DFT results

Q: What does DFT-HSE06 give for a neutral nitrogen monovacancy in rhombohedral CrZrCN in R3m (28-atom cell, from the pure elements) (remark: not the ground state; doubtful: it includes the strain energy of another functional's geometry)?
A: The energy of formation is 2.17 eV.

Task: estimate the PET-OMat-S (machine-learned potential) result for Hf3Ni2Ge4 in C2/m.
Answer: mean atomic volume 16.4 Å^3/atom

Q: What does DFT-r2SCAN give for tetragonal YZnNiGe2 in I-4m2?
A: The electronic density of states near the Fermi level (within about 0.4 eV) is 0.237 states/eV per atom.

Q: What does DFT-r2SCAN give for a neutral ruthenium antisite on the cobalt site in tetragonal SrRuCoAs2 in I-4m2 (25-atom cell)?
A: The electronic density of states near the Fermi level (within about 0.4 eV) is 0.398 states/eV per atom.

Q: What does DFT-PBEsol give for the (010) surface of triclinic NaBH3 in P-1 (12.7 Å film)?
A: The specific surface energy is 0.23 J/m2.

Task: estimate the DFT-PBEsol result for the (001) surface of MnCoPt2Ni2 in P2/m (19.0 Å film).
Answer: work function 5.12 eV

Task: estimate the DFT-PBEsol result for the (11-20) surface of trigonal CoAgAl2 in P-3m1 (8.5 Å film).
Answer: specific surface energy 1.61 J/m2

Task: estimate the WC result for a gold-on-platinum substitution in rhombohedral Ca2RhPt3 in R-3m (1 in 12).
Answer: electronic density of states near the Fermi level (within about 0.4 eV) 0.563 states/eV per atom

Q: What does DFT-PBEsol give for a (110) thin film of BaCa2Mg (about 12 Å thick (on the ordered crystal's own axes), with La for the outermost Ca)?
A: The work function is 2.77 eV.

Task: estimate the r²SCAN+SOC result for the (0001) surface of Pt2Au in P-3m1 (7.0 Å film).
Answer: specific surface energy 1.54 J/m2

Task: estimate the DFT-HSE06 result for the (110) surface of TaPd5Zn4 in P4/mmm (8.0 Å film).
Answer: theoretical electronic band gap 0.00 eV

Task: estimate the DFT-r2SCAN result for the (100) surface of tetragonal YbFe2Ge2 in I4/mmm (3.9 Å film) (remark: 4f moments left out).
Answer: electronic density of states near the Fermi level (within about 0.2 eV) 0.529 states/eV per atom, spin polarization P close to the Fermi level 17.40 % and highest spin moment of any atom 2.396 μ_B

Q: What does DFT-r2SCAN give for a neutral platinum antisite on the magnesium site (next to 7 Pt and 1 Rh) in trigonal Mg3RhPt2 in P-3m1 (48-atom cell, from the pure elements)?
A: The energy of formation is 1.95 eV.

Q: What does HLE17 give for tetragonal AgAl3 in P4/nmm?
A: The electronic density of states near the Fermi level (within about 0.2 eV) is 0.351 states/eV per atom.

Task: estimate the DFT-r2SCAN result for cubic Zr3ScCo8Al4 in Pm-3m.
Answer: electronic density of states near the Fermi level (within about 0.4 eV) 0.429 states/eV per atom, spin polarization P close to the Fermi level 26.28 %, arithmetic mean of the Voigt and Reuss shear moduli 80.46 GPa, E_Hill 204.6 GPa, C11 250.2 GPa and C12 98.80 GPa

Task: estimate the r²SCAN+D3(BJ) result for a gallium-on-titanium substitution in monoclinic titanium trisulfide in P21/m (1 in 8).
Answer: total spin moment per cell 1 μ_B and highest spin moment of any atom 0.127 μ_B

Q: What does HSE12 give for the (101) surface of Sc3Ir2Zn in P4/mmm (9.1 Å film)?
A: The theoretical electronic band gap is 0.00 eV.

Q: What does DFT-PBEsol give for the (11-20) surface of rhombohedral CdSnAsSb in R3m (8.9 Å film)?
A: The specific surface energy is 0.48 J/m2.

Q: What does DFT-PBEsol give for the (110) surface of orthorhombic barium vanadium sulfide (17.2 Å film)?
A: The work function is 3.45 eV.

Task: estimate the optB86b-vdW result for monoclinic V2MnBr6 in C2/m (remark: not the ground state).
Answer: highest spin moment of any atom 4.403 μ_B

Q: What does DFT-PBEsol give for a manganese-on-titanium substitution in orthorhombic TiPdSi in Pnma (12.5% Mn)?
A: The total spin moment per cell is 2.954 μ_B and the highest spin moment of any atom is 3.136 μ_B.

Task: estimate the PET-OMAD-S (machine-learned potential) result for orthorhombic Pd8InGa2 in Immm.
Answer: E_form -0.50 eV atom⁻¹

Q: What does HISS give for the (101) surface of tetragonal Y4ScS4 in I4/m (9.1 Å film)?
A: The electronic density of states near the Fermi level (within about 0.2 eV) is 0.496 states/eV per atom.

Q: What does DFT-PBEsol give for orthorhombic In2Ga3PAs4 in Imm2?
A: The E_form is -0.26 eV atom⁻¹.